r2SCAN+U+rVV10 run on MoK2I4Cl2 in C2/m finished: spontaneous magnetization = 0.075 T